Simulation summary

With r2SCAN meta-GGA, we obtain for the (010) face of FePd6Au5 intermetallic in Cmmm (11.9 Å thick film) a work function of 5.17 eV.